Simulation summary

cesium hexafluoroosmate(V) (space group R3̄m), -0.5% uniaxial strain along [1-100] / HSE06 / maximum local spin moment: 2.353 Bohr magnetons / strain energy per atom: 0.076 meV per atom / uniaxial normal stress (compression negative): -0.100 GPa
V₂MnBaK₂O₈ (space group P3̄m1), -1% biaxial strain in the (11-20) plane / PBEsol+U / maximum local spin moment: 4.559 Bohr magnetons
MnBeSe₂ (space group I4̄2d) / PBEsol / maximum local spin moment: 4.030 Bohr magnetons / median optical transition energy: 4.718 eV
Mn₂Al₂BaO₈ (space group P3̄) / SCAN / maximum local spin moment: 2.530 Bohr magnetons